Calculated properties

DFT-PBEsol predicts that neutral interstitial Al in Ga2AlP3 [Cm, monoclinic] (36-atom cell, chemical potentials of the pure elements) has a formation energy of 3.50 eV.
DFT-HSE06 gives a neutral vacant C site in Zr4ZnC2Bi [P-6m2, hexagonal] (32-atom cell, chemical potentials of the pure elements) (remark: doubtful: it includes the strain energy of another functional's geometry) a formation energy of 2.95 eV.
DFT-HSE06 gives a neutral He interstitial defect in PtAl8 [I4/mmm, tetragonal] (supercell of 27 atoms, under aluminum-rich conditions) (remark: doubtful: it includes the strain energy of another functional's geometry) a formation energy of 3.83 eV.
PET-OMAD-S (machine-learned potential) gives a neutral vacant Y site in Y2Rh3Au [R-3m, rhombohedral] (24-atom cell, chemical potentials of the pure elements) a formation energy of 2.45 eV.
DFT-HSE06 predicts that a neutral Ti-on-Al antisite (next to 8 Al and 4 Mo) in Ti2MoAl5 [P4/mmm, tetragonal] (32-atom cell, chemical potentials of the pure elements) (remark: doubtful: it includes the strain energy of another functional's geometry) has a formation energy of -0.60 eV.
DFT-HSE06 predicts that a neutral Sc-on-Bi antisite in Sc2Cu2Bi [P4/mbm] (30-atom cell, from the pure elements) (remark: doubtful: it includes the strain energy of another functional's geometry) has a formation energy of 1.18 eV.
r2SCAN+rVV10 predicts that a neutral Pt-on-Pd antisite (site 1 of 2) in CrPtPd6 [P4/mmm, tetragonal] (32-atom cell, chemical potentials of the pure elements) (remark: doubtful: it includes the strain energy of another functional's geometry) has a formation energy of -0.17 eV.
AM05 predicts that a neutral Ta vacancy (site 3 of 5) in Ta7NbC8 [P2/m] (32-atom cell, from the pure elements) (remark: doubtful: it includes the strain energy of another functional's geometry) has a formation energy of 4.98 eV.
DFT-PBEsol gives a neutral vacant Zn site in Sc3Cu2Zn [P-3m1, trigonal] (36-atom cell, chemical potentials of the pure elements) a formation energy of 1.37 eV.
r2SCAN+SOC gives a neutral N vacancy (site 3 of 7) in Sc3In3AlN7 [R3m] (42-atom cell, from the pure elements) a formation energy of 4.65 eV.
TM predicts that a neutral Ni vacancy in UNiO4 [Imma] (24-atom cell, from the pure elements) (remark: doubtful: it includes the strain energy of another functional's geometry) has a formation energy of 3.01 eV.
DFT-r2SCAN gives a neutral Ni-on-Ti antisite (next to 5 Ge) in Ti4NbNi3Ge4 [Pm, monoclinic] (24-atom cell, chemical potentials of the pure elements) a formation energy of 1.76 eV.
DFT-PBEsol gives a neutral vacant Y site in YRhPt [Imma, orthorhombic] (36-atom cell, chemical potentials of the pure elements) (remark: doubtful: it relaxed to a cell whose proportions differ from the given one's by over 8%) a formation energy of 2.52 eV.
r2SCAN+rVV10 gives a neutral vacant Fe site in TaFe2Ni9 [P4/mmm, tetragonal] (48-atom cell, chemical potentials of the pure elements) a formation energy of 1.77 eV.
vdW-DF-C09 predicts that a neutral vacant Hf site (next to 2 Al and 8 Ge) in Hf4AlGe7 [C2, monoclinic] (48-atom cell, chemical potentials of the pure elements) (remark: doubtful: it includes the strain energy of another functional's geometry) has a formation energy of 2.73 eV.
PET-OMat-S (machine-learned potential) predicts that a neutral vacant Cu site (next to 12 Cu) in Cu7In [Fm-3m, cubic] (supercell of 32 atoms, under indium-rich conditions) has a formation energy of 1.22 eV.
DFT (LDA) predicts that a neutral vacant Mg site (next to 5 S and 1 Se) in Mg4Pb4S7Se [C2/m, monoclinic] (32-atom cell, chemical potentials of the pure elements) (remark: doubtful: it includes the strain energy of another functional's geometry) has a formation energy of 4.28 eV.
OFR2 gives a neutral vacant Nb site (next to 3 Nb and 5 Ru) in Nb2Ru [P-3m1, trigonal] (supercell of 54 atoms, under ruthenium-rich conditions) (remark: doubtful: it includes the strain energy of another functional's geometry) a formation energy of 2.77 eV.
DFT-PBEsol predicts that a neutral vacant Zn site (site 2 of 2) in Hg2Zn2Se3Te [R3m, rhombohedral] (32-atom cell, chemical potentials of the pure elements) (remark: doubtful) has a formation energy of 2.00 eV.
DFT-HSE06 gives a neutral vacant Mg site in MgScIrPt [P4mm, tetragonal] (32-atom cell, chemical potentials of the pure elements) (remark: doubtful: it includes the strain energy of another functional's geometry) a formation energy of 3.09 eV.
DFT-HSE06 predicts that neutral interstitial Ca in Ca2Au8Sn [P-1, triclinic] (33-atom cell, chemical potentials of the pure elements) (remark: doubtful: it includes the strain energy of another functional's geometry) has a formation energy of -0.43 eV.
r2SCAN+SOC gives a neutral H interstitial in Ca2NbPt3Ge4 [P-4m2] (30-atom cell, from the pure elements) (remark: doubtful: it includes the strain energy of another functional's geometry) a formation energy of 0.26 eV.
DFT-r2SCAN gives a neutral Mg-on-Zn antisite (site 2 of 3) in MgCd2Zn3S6 [P3m1, trigonal] (48-atom cell, chemical potentials of the pure elements) a formation energy of -1.35 eV.
LAK predicts that a neutral vacant Zn site in Ca2Pd3Zn [R-3m, rhombohedral] (24-atom cell, chemical potentials of the pure elements) (remark: doubtful: it includes the strain energy of another functional's geometry) has a formation energy of 1.35 eV.